Simulation summary

N-covered Ru(10-10) at a coverage of 6.5 N atoms/nm², starting from the clean surface (surface area of 0.92 nm² per cell) was studied in r2SCAN+rVV10 (remark: from a provisional projection; r2SCAN+rVV10's magnetism here may be an artefact), where its mean ICOHP of the intact back bonds to Ru before the modification (surface Ru bonded to 1 N of the added atoms) equals -1.59 eV and its mean ICOHP of the intact back bonds to Ru after the modification (surface Ru bonded to 1 N of the added atoms) equals -1.41 eV.